BiSc4Te3 (P63/mmc) / r²SCAN, from the optical spectrum / plasma frequency of the conduction electrons: 2.84 eV
Zn2SiS4 (I-4), temperature: 600, bands: hse06, carriers: holes, doping: 19 / phonons at Γ and the response to a field (r²SCAN) / static dielectric constant εs (AMSET input): 8.3 / effective polar-mode energy Epo: 38 meV